DFT results

formula & theory & work per unit area to separate the interface into two free surfaces [J m-2] & shortest interatomic distance across the interface [Å] & ΔΦ (film relative to the substrate) [eV] \\
\hline
Fm-3m Co2MnGa(110) on Fm-3m Co2MnAl(110) & r2SCAN+rVV10 & 5.10 & 2.45 & -0.0211 \\